DFT results

| Formula | Symmetry | Functional | Result |
|---|---|---|---|
| Li3Hf2Cu3 | P4/mmm | r2SCAN meta-GGA | energy of formation -0.02 eV/atom |
| Sc2SeTe2 | Fdd2 | r²SCAN+rVV10 | density 5.06 g/cm³; energy above competing phases 17 meV/atom; cohesive energy 4.83 eV/atom |
| Al2B5 | Cmmm | r2SCAN meta-GGA | net moment 0.00 μB/atom |
| O2P2Sr5 | Pbcm | r2SCAN meta-GGA | density 3.78 g/cm³; energy above competing phases 36 meV/atom; cohesive energy 4.39 eV/atom |